HSE06 gives La₃Cu₂Ga₄ (C2/m) a density of states N(E) averaged over approximately E_F ± 0.2 eV of 0.463 states/eV per atom.
vdW-DF3-opt1 predicts that Bi₂Se (P3̄m1) (+0.75% shear strain between [11-20] and [1-100]) has a strain energy E_s of 0.154 meV atom⁻¹ and a stress in shear of 0.212 GPa.
r2SCAN gives a sheet of InSe (+1.6% uniaxial strain along a shortest lattice vector) an ionization energy of 6.18 eV.
r2SCAN+rVV10 gives SnGe₃Se₂Te₂ (R3m) (-1.5% uniaxial strain along [1-100]) a mean ε_trans of 0.582 %.
PET-MAD-S 1.6 (machine-learned potential) predicts that InAl₂P₂As (P3m1) has a lowest optical phonon frequency at Γ (imaginary shown as negative) of 35.51 1/cm.
PBEsol+DMFT gives Zr2PdSi2 (P4/mbm) a max. long-lived d moment (PM state) of 0.010 Bohr magnetons, a largest equal-time local magnetic moment of any d shell of 0.799 Bohr magnetons and a m*/m_band of 1.006.
HSE06 predicts that MgHg₂S₃ (Cc) has a unit cell dimension a of 7.141 Å, a length of lattice vector b of 12.37 Å, a lattice constant c of 7.165 Å, a ρ_calc of 5.814 g/cm³, an average distance from each atom to its closest neighbor of 2.489 Å and an angle between the a and c axes of the conventional cell of 109.6 degrees.
HSE12s gives Cu₂ZnSnS₄ (CZTS) (Pm) (remark: doubtful: it includes the strain energy of another functional's geometry) an energy difference ΔE with respect to the Pmn21 ordered configuration of 57.37 meV atom⁻¹.
LDA (VWN) predicts that NbNi2Pt3Al2 (P3m1) has a density of states N(E) averaged over approximately E_F ± 0.2 eV of 0.532 states/eV per atom.
PBEsol predicts that Pd₉Ni₂Au (P4/mmm) has a density of states N(E) averaged over approximately E_F ± 0.4 eV of 1.496 states/eV per atom, a spin polarisation near the Fermi level of -32.28 %, a largest single-site spin moment (m_max) of 0.827 Bohr magnetons, a MAE (positive for easy axis) of 0.006 meV atom⁻¹, a magnetocrystalline anisotropy constant K (K > 0 for an easy axis) of 0.066 MJ/m³ and an orbital moment of the most magnetic element of 0.108 Bohr magnetons.
MACE-MPA-0 (machine-learned potential) predicts that Mg₂HfAl (P4/mmm) has a C44 of 68.29 GPa and a VRH Poisson's ratio of 0.208.
PBEsol predicts that SrFeAl₂ (P2₁/m) has a formation energy of -0.10 eV per atom.